With r²SCAN with HSE06 band edges, we obtain for interstitial oxygen in diamond-cubic germanium (growth conditions most conducive to defect formation) (remark: further charges may be stable) a defect formation energy E^f for a mid-gap Fermi level of 1.24 eV.
Calculations on oxygen replacing sulfur neighboring phosphorus replacing sulfur in 2H-molybdenum disulphide with DFT-HSE06 yield an Eb for p-type limit, EF = Ev (positive means attraction) of 0.11 eV, an Eb for EF = Ev + Eg/2 (positive means attraction) of -0.02 eV, an Eb for n-type limit, EF = Ec (positive means attraction) of -0.02 eV and an Eb for neutral pair from neutral constituents (positive means attraction) of 0.11 eV.
Calculations on the (010) surface plane of triclinic Ba3P4O13 (barium tetraphosphate) (space group P-1) (terminated by half a layer of Ba over O, from the bulk band edges) with DFT-HSE06 yield an ionisation energy of 6.66 eV.
With DFT-r2SCAN, we obtain for a random alloy of Sr0.371Ba0.629O2 (space group I4/mmm) an E_f of -2.08 eV per atom.
Calculations on a small hole polaron in cristobalite-type boron phosphate (space group I-4) with DFT-r2SCAN yield a trapping energy of 1.01 eV, an energy level above the valence band maximum of 2.54 eV, an energy cost of the lattice distortion of 1.53 eV and an activation energy for hopping of 0.07 eV.
With r²SCAN with HSE06 band edges, we obtain for a fluorine antisite on the oxygen site in triclinic FLa3Mo4O16 (space group P-1) (Wyckoff position 2i (0.45, 0.83, 0.0)) a (+1/0) charge transition level above the VBM of 4.00 eV, a (+1/0) charge transition level below the CBM of 1.09 eV, a (0/-1) charge transition level above the VBM of 4.65 eV and a (0/-1) charge transition level below the CBM of 0.44 eV.
Calculations on the oxygen self-interstitial in rhombohedral AlIn3O6 (space group R-3) with r²SCAN with HSE06 band edges (remark: further charges may be stable) yield a (+1/0) charge transition level above the VBM of 1.04 eV, a (+1/0) charge transition level below the CBM of 2.29 eV, a (0/-2) charge transition level above the VBM of 3.04 eV and a (0/-2) charge transition level below the CBM of 0.29 eV.
Calculations on antimony replacing germanium in monoclinic Ge2K2O7Zr (space group C2/c) with r²SCAN with HSE06 band edges (remark: further charges may be stable) yield a PL FWHM (300 K, hole capture, initial charge -1) of 0.74 eV.